Simulation summary

As measured, unstrained ZnS (β, F-43m) has a band gap of 3.6 eV (0 K). Within HSE06@PBE, zinc-blende ZnS ((001)-plane biaxial strain: +3%, cell clamped out of plane) is found to have a calculated bandgap energy of 3.0 eV.
Pb$_5$S$_3$Te$_2$ (R$\bar{3}$m) ((0001) plane strained biaxially by -0.8%) was studied in PBE, where its V/N equals 30 Å3/atom.
Within PBE, Ga$_3$ScN$_4$ (P$\bar{6}$m2) (P = 3 GPa) is found to have a volumetric change of -1.891 %.
Si$_7$C$_6$Ge (Cm) was studied in AM05, where its DOS within ~0.4 eV of E$_F$ equals 0.131 states/eV per atom.
Within PBE, a 2D slab of ZrHf$_2$S$_3$Se$_3$ (uniaxial strain of +1% parallel to the shortest primitive vector) is found to have an ionization potential (IP) of 5.8 eV.
Within WC, cobalt monohydride (CoH) (Fm$\bar{3}$m) is found to have a net spin moment of 0.6 μB per atom.
LiAuO (Fddd) (-1.5% uniaxial strain along [100]) was studied in PBE, where its calculated smallest direct gap equals 0.746 eV.
Al$_2$GaPAs$_2$ (P3m1) (uniaxial strain ∥ [0001]: +1.5%) was studied in LDA, where its calculated smallest direct gap equals 1.019 eV.